quartz (silica) in P3_221, no. 154, pair made of a vacant O site and a C substitutional on Si, charge -1, spin 1/2, about C1 symmetry, nucleus: O with 2 Si at 1.62 to 1.65 Å, 3.08 Å from the atom with the most spin; HSE06; isotropic ¹⁷O HFCC: -8.03 MHz; ¹⁷O anisotropic HFCC A_aniso (A∥ = A_iso + 2A_aniso): -0.96 MHz; nuclear quadrupole coupling constant of ¹⁷O: -6.32 MHz; electric field gradient asymmetry parameter: 0.13; local spin population from Voronoi analysis: 0.009 electrons; s-orbital spin population in the atom's PAW sphere: 0.001 electrons
monoclinic hafnium oxide in P2_1/c, no. 14, Au substitutional on Hf, charge 0, spin 1/2, about C1 symmetry, nucleus: O with 1 Au at 1.98 Å and 2 Hf at 2.09 to 2.13 Å, 2.77 Å from the atom with the most spin; r²SCAN on HSE06 geometries (remark: this charge is never the stable one; in a test radical the isotropic part was over 25% off the all-electron value); isotropic ¹⁷O HFCC: -6.13 MHz; ¹⁷O anisotropic HFCC A_aniso (A∥ = A_iso + 2A_aniso): -3.66 MHz